[MACE-MPA-0 (machine-learned potential)] HfO (P6̄2m), -1% uniaxial strain parallel to [112̄0]: energy relative to the unstrained cell = 0.365 meV/atom, uniaxial stress, positive in tension = -0.901 GPa